Calculated properties

Within PBEsol, Co substituting for Fe in ScFeGe (P4/nmm) (1 in 8) is found to have a substitution energy of -0.33 eV.
Within PBEsol, zirconium replacing titanium in TiNbCo5Al (#123) (1 in 4) is found to have a substitution energy of 0.89 eV.
W substituting for Ti in Ti3Ir2Sn3 (P-62m) (1 in 9) was studied in HSE06, where its substitution energy equals 2.14 eV.
Silver replacing rhodium in Sc4RhNi2Zn (#166) (1 in 4) was studied in SOGGA, where its substitution energy equals 1.61 eV.
Within r²SCAN+rVV10, fluorine replacing oxygen (next to 4 V) in V2Si2O7 (#227) (1 in 28) (remark: doubtful: it includes the strain energy of another functional's geometry) is found to have a substitution energy of 1.25 eV.
Within r²SCAN, vanadium replacing tantalum in a sheet of TaTe2 (1 in 12) (remark: doubtful: the cells may be in different spin or electronic states, so their differences needn't come from the stated change) is found to have a substitution energy of -0.67 eV.
Within SevenNet-l3i5 (machine-learned potential), nickel replacing cobalt (4-fold site) in FeCo6P4 (#187) (1 in 18) (remark: not the ground state) is found to have a substitution energy of 0.04 eV.
Within SOGGA11, cerium replacing titanium in cubic TiC (1 in 16) is found to have a substitution energy of 3.74 eV.
Within PET-OMAD-S (machine-learned potential), indium replacing cadmium in Pb2CdSn3S6 (#2) (1 in 4) is found to have a substitution energy of 0.12 eV.
Palladium replacing silicon (site 3 of 3) in 6H-SiC (#186) (1 in 24) was studied in PBEsol, where its substitution energy equals 4.86 eV.
Within MACE-MPA-0 (machine-learned potential), antimony replacing chromium in CrN (#139) (1 in 16) is found to have a substitution energy of 3.23 eV.
Palladium replacing titanium in B2 TiCo (1 in 16) was studied in LDA (remark: doubtful: it includes the strain energy of another functional's geometry), where its substitution energy equals -0.46 eV.
Gallium replacing cobalt in Co2HfSi2 (#139) (1 in 10) was studied in HSE06, where its substitution energy equals 1.86 eV.
Within r²SCAN, P substituting for Ge in GeSi7 (C2/m) (1 in 6) (remark: doubtful) is found to have a substitution energy of 0.35 eV.
Within r²SCAN, nickel replacing iron (next to 8 Fe) in D03 Fe3Ga (1 in 24) is found to have a substitution energy of 0.33 eV.
Hafnium replacing tantalum (next to 4 Mo and 4 W) in Ta4W3Mo (#47) (1 in 16) was studied in SevenNet-0 (machine-learned potential), where its substitution energy equals 0.25 eV.
Within SevenNet-0 (machine-learned potential), tellurium replacing iodine in Rb3OI (#221) (1 in 7) is found to have a substitution energy of 0.87 eV.
Lutetium replacing yttrium in SrY2O4 (#227) (1 in 8) was studied in PBEsol, where its substitution energy equals 0.10 eV.
Within BEEF-vdW, Hg substituting for Al (site 3 of 3) in FeCo6Al5 (C2/m) (1 in 15) (remark: doubtful: it includes the strain energy of another functional's geometry) is found to have a substitution energy of 3.52 eV.
Hafnium replacing scandium in ScTi3 (#194) (1 in 6) was studied in r²SCAN, where its substitution energy equals -0.25 eV.
Within r²SCAN, bismuth replacing lithium in ferroelectric LiNbO3 (1 in 8) (remark: doubtful) is found to have a substitution energy of 5.99 eV.
Within PBEsol, iron replacing platinum (site 7 of 7) in Pt7NiSi8 (#6) (1 in 14) is found to have a substitution energy of 0.16 eV.
Within OFR2, cobalt replacing nickel in BaIrNiSi2 (#119) (1 in 5) (remark: doubtful: it includes the strain energy of another functional's geometry) is found to have a substitution energy of -0.08 eV.
Within r²SCAN+rVV10+SOC, tin replacing bismuth in CaScBi2 (#166) (1 in 14) (remark: doubtful: it includes the strain energy of another functional's geometry) is found to have a substitution energy of 0.95 eV.
Within SevenNet-l3i5 (machine-learned potential), Sr substituting for La (12-fold site) in MgLaSn2 (I-42m) (1 in 8) is found to have a substitution energy of 0.56 eV.
Ti substituting for Cr in Ta2CrB2 (P4/mbm) (1 in 6) was studied in r²SCAN, where its substitution energy equals 0.03 eV.
Within r²SCAN, sulfur replacing nitrogen in CrMo2CN2 (#187) (1 in 8) (remark: doubtful: the cells may be in different spin or electronic states, so their differences needn't come from the stated change) is found to have a substitution energy of 0.44 eV.
C substituting for O in La3BiO (R-3m) (1 in 7) was studied in PBEsol, where its substitution energy equals 5.11 eV.
Within MS-B86bl, B substituting for Zn in BeZnS2 (I-42d) (1 in 8) (remark: doubtful: it includes the strain energy of another functional's geometry) is found to have a substitution energy of 3.76 eV.
Zr substituting for Ta in ScSiGeTaO8 (I-4m2) (1 in 4) was studied in PBEsol, where its substitution energy equals 0.44 eV.
Within PBEsol, nickel replacing zinc in CaZnGe (#194) (1 in 8) is found to have a substitution energy of 0.30 eV.
Sb substituting for Mg (site 2 of 3) in Mg5Zn3O8 (P2/m) (1 in 10) was studied in PBEsol, where its substitution energy equals 7.43 eV.